Compound, Symmetry, Method, Largest lasting moment of a d shell in the paramagnet [μB], Largest instantaneous moment of a d shell [μB], Mass enhancement of the quasiparticles
Co3Ru5, #229, PBEsol+DMFT, 1.249, 1.796, 3.096